Simulation summary

Calculations on a (100)-oriented slab of IrZn₈ (roughly 8 Å in thickness, a {110} face of the cubic parent, outermost zinc substituted with cadmium) with PBEsol yield a workfunction of 4.05 eV.

With r2SCAN+rVV10+SOC, we obtain for the (100) tetragonal HfMoN surface in No. 129 (9.5 Å thick film) a workfunction of 3.59 eV.

With PBEsol, we obtain for a (110)-oriented slab of CaLaCuGa (around 10 angstroms thick, outermost calcium swapped out for magnesium) a workfunction of 3.34 eV.

With MS-B86bl, we obtain for a 2D sheet of monoclinic HfTaSe₂Te₂ in No. 12 (2L) a workfunction of 4.38 eV.

With r2SCAN, we obtain for the (100) orthorhombic TiNbO₄ surface in No. 51 (3.9 Å thick film) a workfunction of 3.75 eV.

Calculations on the (10-10) surface of TiPd7Cu4 in P-3m1 (7.4 Å film) with PBEsol yield a workfunction of 5.07 eV.

With PBEsol, we obtain for the (101̄1) rhombohedral Mg₂Rh₃Ge₂ surface in No. 166 (3.6 Å thick film) a workfunction of 3.76 eV.

With WC, we obtain for the (001) tetragonal Cu₈Sn surface in No. 139 (7.4 Å thick film) (remark: doubtful: the k-mesh, or the interpolation on it, may be too coarse) a workfunction of 4.41 eV.

Calculations on a sheet of ZrTi2Se6 in C2/m (2 layers) with LDA yield a workfunction of 5.63 eV.

With r2SCAN+SOC, we obtain for the (110) orthorhombic TiAu₂Zn₂ surface in No. 63 (8.2 Å thick film) a workfunction of 4.30 eV.

Calculations on a (10-11) film of Zn4Al (about 10 Å thick ({733} on the underlying cubic axes), with Cd for the outermost Zn) with BEEF-vdW yield a workfunction of 4.40 eV.

Calculations on a (100)-oriented slab of CaNi₂Ga₂ (around 8 angstroms thick, outermost calcium swapped out for lithium) with HISS yield a workfunction of 4.17 eV.

With SOGGA, we obtain for the (112̄0) rhombohedral Sn₂Si₇C surface in No. 160 (5.8 Å thick film) a workfunction of 4.74 eV.

With r2SCAN, we obtain for the (110) cubic IrGe₂ surface in No. 225 (12.5 Å thick film) a workfunction of 4.73 eV.

With PBEsol, we obtain for the (101̄0) hexagonal BaY₃Ru surface in No. 194 (6.7 Å thick film) a workfunction of 2.71 eV.

Calculations on the (111) surface of UIr3 in Pm-3m (11.6 Å film) with PBEsol yield a workfunction of 4.35 eV.

Calculations on the (001) tetragonal TiGaAl surface in No. 141 (12.0 Å thick film) with r2SCAN yield a workfunction of 4.23 eV.

With PBEsol, we obtain for the (101̄0) hexagonal Ni₅Al surface in No. 189 (11.2 Å thick film) a workfunction of 4.71 eV.

Calculations on the (001) monoclinic Zr₂IrP surface in No. 11 (14.1 Å thick film) with PBEsol yield a workfunction of 2.48 eV.

With TM, we obtain for the (110) cubic PdAgZn₂ surface in No. 225 (6.5 Å thick film) a workfunction of 4.64 eV.

Calculations on a (101)-oriented slab of CrAl₄ (~12 Å slab cut parallel to the {215} planes of the tetragonal parent structure) with vdW-DF-cx (remark: doubtful) yield a workfunction of 4.31 eV.

Calculations on the (001) monoclinic Hf₂CoNi₆ surface in No. 12 (5.9 Å thick film) with PBEsol yield a workfunction of 4.97 eV.

With HSE03, we obtain for the (110) surface of ScAgZn2 in F-43m (9.0 Å film) a workfunction of 4.08 eV.

Calculations on the (10-10) surface of Ti2Co3Si in P63/mmc (4.1 Å film) with HSE06 yield a workfunction of 4.09 eV.